Calculated properties

HSE06 hybrid DFT run on Ge4Se3S (space group P-1, triclinic), Ti_i, ordered alloy, elemental reference states for all atomic chemical potentials (remark: a lower state may be missing; a hybrid suits this metal reservoir poorly; not checked against measurements) finished: formation energy with Fermi level in mid gap = 0.02 eV, most stable charge with Fermi level in mid gap = 2 e, formation energy with Fermi level at valence band top (charge +3) = -1.96 eV, formation energy with Fermi level at valence band top (charge +2) = -1.44 eV, formation energy with Fermi level at valence band top (charge +1) = -0.51 eV, formation energy with Fermi level at valence band top (charge 0) = 0.45 eV
HSE06 hybrid DFT run on zinc blende SiGe (space group F-43m, cubic), H_i-O_i complex, ordered alloy, total magnetic moment 1 μB for q = 0 and 0 μB for q = -1 (remark: one charge is never the lowest (negative U); the carrier changes its orbital on the way; such barriers missed their lab check, and real ones can be far lower) finished: classical capture barrier from the configuration-coordinate curves (electron capture at charge 0) = 0.02 eV, Marcus capture barrier (electron capture at charge 0) = 0.03 eV, Marcus capture barrier (hole capture at charge -1) = 0.00 eV
r2SCAN meta-GGA run on an extra Zn atom in amorphous Ta50C25N25, relaxed from the largest voids, mean over sites (remark: not checked against measurements; a learned potential made the glass) finished: solution energy (against bulk Zn) = 1.00 eV
PBEsol on rescaled r2SCAN geometries run on ZrSi2 (space group Cmcm, orthorhombic), unsupported 3.22-nm-thick nanosheet with (010) faces, made, 21 atomic layers thick, Si surface and Zr subsurface layers on each side, 2.14 Å apart before relaxation (remark: this method missed its lab check on elements' work functions) finished: work function = 5.30 eV
r2SCAN meta-GGA run on TiSi2 (space group Fddd, orthorhombic), S_i, alternative low-energy site, S kicks out a host Si atom and occupies its site, coordinated by 5 Ti and 7 Si, 0.06 Å from the nearest ideal Si position, with host Si displaced off-lattice finished: Bader charge of S = -1.15 e, Bader volume of S = 17.5 Å³
rev-vdW-DF2//r2SCAN+rVV10 run on α-cristobalite SiO2(101) with 4.9 NH2 per nm², etch step (*O)3SiF + HF(g) + H2O(g) → (*O)2SiF2 + *OH + H2O(g) (HF breaking the Si-O back bond, with H2O as the proton's relay), cell area 1.63 nm² (remark: r2SCAN+rVV10 missed its lab check on barriers; the surface is metastable, as it has a lower form) finished: transition-state energy (relative to the separated reactants) = 0.16 eV, reverse barrier (from the adsorbed products) = 0.47 eV
TASK run on interstitial Si near the interface of Si4O5N2 on Si(001), 1.2 Å into the Si from interface 1, bonded to 1 N + 1 O + 1 Si at charge +2, bonded to 1 N + 3 Si at charge 0 (remark: one site in one model; one charge is only metastable; the same calculation in HSE06 missed its lab check) finished: transition level above valence band of Si (+2/+1) = -0.02 eV
rev-vdW-DF2 run on cyclo[CCCH2CH2CHCHCH2CH2](ads) + O(ads) → cyclo[CCCH2CH2CCHCH2CH2](ads) + OH(ads) on Ir(100) (remark: not checked against measurements) finished: reaction energy (each species adsorbed separately) = -0.47 eV
G0W0@ωB97X-D3(BJ)//ωB97X-D3(BJ) run on gaseous TeO2F2, name: difluorodioxotellurium (remark: not checked against measurements) finished: binding energy of occupied level 2 (counted from the highest, with levels of like energy grouped) = 13.7 eV, binding energy of occupied level 3 (counted from the highest, with levels of like energy grouped) = 14.8 eV, binding energy of occupied level 4 (counted from the highest, with levels of like energy grouped) = 16.6 eV, binding energy of occupied level 5 (counted from the highest, with levels of like energy grouped) = 16.7 eV, binding energy of occupied level 6 (counted from the highest, with levels of like energy grouped) = 17.1 eV, binding energy of occupied level 7 (counted from the highest, with levels of like energy grouped) = 17.8 eV
rev-vdW-DF2 run on inward diffusion of H at the Al-terminated γ-TiAl(110) surface, indices of the four-atom cell, the most weakly bound atom of an adsorbed layer of 10.2 H atoms/nm² (7 per cell), with the others left on the surface, from its most stable site on the surface to that up to 2.15 Å deep (remark: not checked against measurements; rough, as the saddle is mainly a motion of other atoms) finished: zero-point correction to the barrier = 0.01 eV, rate prefactor (300 °C) = 6.1e+12 s⁻¹
LAK on r2SCAN geometries run on InGaZnO4 in a low-density amorphous state at 5.24 g/cm³, Ga atom (bonded to 4 O; 2.70 Å from the defect) at an O vacancy with one H 3.9 Å away (charge -1; as H on metal; the missing O was bonded to 2 In and 1 Ga; the metals nearest to the vacant site are In at 1.6 Å, In at 2.0 Å, In at 2.9 Å, In at 3.5 Å and Ga at 3.5 Å) (remark: such values missed their lab check; a learned potential made the glass; metals trap two of the electrons, and in HSE06 such forms are almost never as stable as charge +1) finished: quadrupole coupling C_Q of ⁷¹Ga = 8.9 MHz
DD-r2SCAN run on wurtzite GaN, Cd_Ga-Zn_Ga complex, ground-state configuration in each charge state (remark: not checked against measurements) finished: relaxation volume (charge 0) = 10.1 Å³, slope of the formation energy with tensile biaxial strain in the (001) plane (charge 0) = -132 meV/%, slope of the formation energy with tensile strain under uniaxial stress along [100] (charge 0, minimum over orientations) = -61 meV/%, slope of the formation energy with tensile strain under uniaxial stress along [100] (charge 0, maximum over orientations) = -27 meV/%
DFT (PBEsol) run on diffusion of the pair of substitutional As and a vacancy on Si sites along the (112)[1-10] symmetric tilt grain boundary in C11b WSi2 (remark: not checked against measurements) finished: migration barrier (along [1-10]) = 2.13 eV, migration barrier (along [11-1]) = 2.84 eV, migration barrier in the easiest direction minus the bulk's = 1.14 eV, migration barrier in the easiest direction minus the bulk's, plus the segregation energy = -0.75 eV
HSE06 hybrid DFT run on m-ZrO2, Cl_O-N_O complex, charge -1, spin 1/2, on the O site with 4 Zr at a mean 2.21 Å and the O site with 3 Zr at a mean 2.09 Å, about C1 symmetry, nucleus: Zr with 7 O at 2.06 to 2.30 Å, 5.56 Å from the atom with the most spin (remark: hardly checked against measurements for such a metal; much of the isotropic part may be the PAW potential's error; the isotropic part is numerically unsure by about 3 MHz; the orbital term is left out, and may be large; the isotropic part lacks core polarization) finished: principal ⁹¹Zr hyperfine value (smallest in size) = -4.71 MHz, principal ⁹¹Zr hyperfine value (middle in size) = -5.49 MHz, principal ⁹¹Zr hyperfine value (largest in size) = -5.82 MHz
transition-state theory with Eckart tunneling on ωB97M-V//ωB97X-D3(BJ) run on bimolecular gas-phase exchange BCl(CH2CH3)2 + Zn(C2H5)2 → B(CH2CH3)3 + Zn(C2H5)Cl (remark: not checked against measurements; overstated, as the saddle lies below the reactants) finished: log10 of the reaction probability per collision (100 °C, high-pressure limit) = -7.7, log10 of the reaction probability per collision (200 °C, high-pressure limit) = -7.5, log10 of the reaction probability per collision (300 °C, high-pressure limit) = -7.4, log10 of the reaction probability per collision (400 °C, high-pressure limit) = -7.3
r2SCAN+rVV10//rev-vdW-DF2 run on OOH on EtCp-precovered Ru(0001) (1.9 EtCp/nm²), supercell area of 1.59 nm² (remark: the same calculation in rev-vdW-DF2 missed its lab check on clean surfaces; an adsorbed state may be short-lived; a bond is so stretched that an adsorbate may be little more than its pieces; includes a transfer of charge that depends on the cell, and is probably overstated; the clean surface's cell may differ in width) finished: change in adsorption energy from the clean surface (positive if weaker) = -0.08 eV